α-Al2O3 (R-3c), point defect Ge_Al, charge -1 / PBEsol / on-site force constant of Ge (softest direction) 9.8 eV/Å² / on-site force constant of Ge (intermediate direction) 15.0 eV/Å² / on-site force constant of Ge (stiffest direction) 15.0 eV/Å²